Computed values

Pd4AuAgSn4 [Pm] by r²SCAN => near-Fermi-level density of states (DOS, window half-width ≈ 0.2 eV) 0.325 states/eV per atom, arithmetic mean of the Voigt and Reuss shear moduli 25.82 GPa, modulus of elasticity (Hill average) 72.02 GPa, polycrystalline Poisson's ratio ν (Hill average) 0.395, vL (polycrystal) 3.798 km s⁻¹, vt (polycrystal) 1.585 km s⁻¹
Ga2Bi2Se5 [P-3m1] by TASK => near-Fermi-level density of states (DOS, window half-width ≈ 0.2 eV) 0.139 states/eV per atom
Co2Pt2Ni3 [R-3m], -2.4% uniaxial strain along [1-100] by GGA-PBEsol => near-Fermi-level density of states (DOS, window half-width ≈ 0.2 eV) 1.259 states/eV per atom, DOS spin polarization near EF -72.65 %, largest on-site spin moment 1.810 Bohr magnetons, strain energy 7.632 meV atom⁻¹, stress along the uniaxial loading direction (positive for tension) -8.594 GPa
Zr5W2 [R-3m] by HSE (remark: doubtful: the cells may differ in a second way, such as a distortion that only some of them made, so their differences needn't come from the stated change) => near-Fermi-level density of states (DOS, window half-width ≈ 0.2 eV) 0.851 states/eV per atom
Ti4TaAl5 [P4/mmm] by WC => near-Fermi-level density of states (DOS, window half-width ≈ 0.2 eV) 0.817 states/eV per atom
Pd2Fe3Co2 [Cm], on the lattice of Mn2Fe3Co2 by r²SCAN => near-Fermi-level density of states (DOS, window half-width ≈ 0.2 eV) 0.669 states/eV per atom, DOS spin polarization near EF -63.04 %, largest on-site spin moment 3.014 Bohr magnetons
AgSn [Pm-3m] by r²SCAN => near-Fermi-level density of states (DOS, window half-width ≈ 0.2 eV) 0.334 states/eV per atom, average vF 12.81 10⁵ m/s
Cd5Cu [P4/mmm] by SCAN+rVV10 (remark: doubtful: the k-mesh, or the interpolation on it, may be too coarse) => near-Fermi-level density of states (DOS, window half-width ≈ 0.2 eV) 0.358 states/eV per atom
MgLaNi [C2/m], at a pressure of 2 GPa by BEEF-vdW => near-Fermi-level density of states (DOS, window half-width ≈ 0.2 eV) 0.886 states/eV per atom
Co2Pt7 [Fmmm] by r²SCAN => near-Fermi-level density of states (DOS, window half-width ≈ 0.2 eV) 0.787 states/eV per atom, DOS spin polarization near EF -27.22 %, arithmetic mean of the Voigt and Reuss shear moduli 92.25 GPa, modulus of elasticity (Hill average) 245.6 GPa, largest on-site spin moment 2.307 Bohr magnetons, polycrystalline Poisson's ratio ν (Hill average) 0.331
MoReS3Se [P3m1], at a pressure of 2 GPa by r²SCAN (remark: doubtful: the average over energy may be far from the value at the Fermi level itself, and can even change the other way) => near-Fermi-level density of states (DOS, window half-width ≈ 0.2 eV) 0.403 states/eV per atom
Nb, -1.6% (110) biaxial strain by GGA-PBEsol => near-Fermi-level density of states (DOS, window half-width ≈ 0.2 eV) 1.509 states/eV per atom, average vF 5.611 10⁵ m/s, strain energy 5.161 meV atom⁻¹, average of the two in-plane principal stresses (tension taken as positive) -2.510 GPa